First-principles data

compound	symmetry	case	method	remark	substitution energy [eV]
magnesium iodide (MgI2)	P3m1	S substituting for I (S_I) (site 3 of 6), 1/24 substitution	SCAN+rVV10	doubtful: it includes the strain energy of another functional's geometry	1.65
iron(II,III) oxide (Fe3O4)	Amm2	Sc substituting for Fe (Sc_Fe) (site 1 of 2), 1/18 substitution	r²SCAN	-	-5.88
TiAu4	C2/m	As substituting for Au (As_Au), 1/24 substitution	PET-OMat-S (machine-learned potential)	-	0.82
tantalum diboride (TaB2)	P-3m1	Ba substituting for Ta (Ba_Ta), 1/18 substitution	HSE06	doubtful: it includes the strain energy of another functional's geometry	7.59
In5Ga2As2Sb5	Cm	Mg substituting for In (Mg_In) (site 3 of 5), 1/15 substitution	PBEsol	-	0.06
Zr5AlSn3	P63/mcm	Pb substituting for Al (Pb_Al), 1/4 substitution	r²SCAN	-	0.74
Sc3Fe8Ga	Cm	Co substituting for Fe (Co_Fe) (site 1 of 4), 1/24 substitution	PET-OMat-S (machine-learned potential)	-	-0.15
SrMg2H6	P-31m	Au substituting for Mg (Au_Mg), 1/6 substitution	HSE06	-	2.42
Pd2Au7CuSn6	Pm	Li substituting for Au (site 6 of 7), 1 in 14	HSE06	-	-0.97
B2 IrAl	-	Li substituting for Ir (Li_Ir), 1/16 substitution	BEEF-vdW	-	0.85
wolframite nickel tungstate	-	Ru substituting for Ni (Ru_Ni), 1/4 substitution	r²SCAN+rVV10	not the ground state	1.77
Ti3Ir2Ge3	P-62m	Si substituting for Ge (Si_Ge), 1/9 substitution	r²SCAN+D3(BJ)	-	-0.23
HfV3Ga2N2	P3m1	P substituting for N (P_N) (next to 3 Hf and 3 V), 1/8 substitution	r²SCAN	-	2.83
Mn5Al8	R3m	Ti substituting for Mn (Ti_Mn) (next to 8 Al and 4 Mn), 1/10 substitution	PET-OMat-S (machine-learned potential)	-	-0.20
Mg2TaN3	C2/m	Mo substituting for Ta, 1 in 6	HSE06	doubtful: it includes the strain energy of another functional's geometry	3.30
tantalum disulfide (TaS2)	R-3m	Pb substituting for Ta (Pb_Ta), 1/8 substitution	rVV10	-	3.68
MAX-phase Ta2GaC	-	Sb substituting for Ga (Sb_Ga), 1/8 substitution	r²SCAN+D3(BJ)	doubtful	1.17
Ta3PbS6	P63/mcm	Nb substituting for Ta (Nb_Ta) (site 1 of 2), 1/12 substitution	r²SCAN+rVV10+SOC	-	-0.20
In3N2P	Cmc21	Mg substituting for In (site 3 of 3), 1 in 12	OFR2	doubtful: it includes the strain energy of another functional's geometry	-0.57
wolframite indium niobate	-	Sr substituting for Nb (Sr_Nb), 1/4 substitution	PET-OMat-S (machine-learned potential)	-	7.18
cubic tin telluride	-	S substituting for Te (S_Te), 1/16 substitution	PBEsol	-	-0.08
Bi2Al4O9	Pbam	Sb substituting for Bi, 1 in 4	r²SCAN+D3(BJ)-ATM	-	-0.19
WRh3	P63/mmc	Zn substituting for Rh, 1 in 18	BLYP	doubtful: it includes the strain energy of another functional's geometry	0.04
MnCo2CuN	P2/m	Cr substituting for Cu (Cr_Cu), 1/6 substitution	r²SCAN+rVV10	doubtful: it includes the strain energy of another functional's geometry	1.11